Simulation summary

- orthorhombic Sc2TiS4 (space group Cmmm): MACE-MPA-0 (machine-learned potential) shear modulus (Hill average) 50.30 GPa, Young's modulus (Hill average) 123.2 GPa, Poisson's ratio (Hill average) 0.224, longitudinal speed of sound in a polycrystal 6.540 km/s, transverse speed of sound in a polycrystal 3.899 km/s, elastic Debye temperature 480.9 K
- tetragonal ordered InP0.2Sb0.8 (space group I-4): DFT-HSE06 calculated smallest direct gap 0.412 eV
- tetragonal AgZn2InSe4 (space group I-42m): DFT-PBEsol volume 24.7 Å³ per atom
- In3AlSb2As2 (space group C2): SevenNet-0 (machine-learned potential) lowest optical phonon at the zone centre (negative if imaginary) 51.92 cm⁻¹
- tetragonal LaSbO4 (space group I4_1/a): MACE-MPA-0 (machine-learned potential) lowest optical phonon at the zone centre (negative if imaginary) 67.62 cm⁻¹
- rhombohedral Hf2NiAl3 (space group R-3m): DFT-HSE06 calculated band gap 0.00 eV
- orthorhombic InAl3P3As (space group Pmm2): DFT (LDA) calculated smallest direct gap 1.442 eV
- hexagonal YAgO2 (space group P6_3/mmc), pressure: 4 GPa: DFT-r2SCAN lattice constant a 3.456 Å, lattice constant c 12.34 Å, density 5.953 g/cm³, mean distance to the nearest neighbour 2.092 Å, shortest distance from Y to its first shell of neighbours 2.253 Å, longest distance from Y to its first shell of neighbours 2.253 Å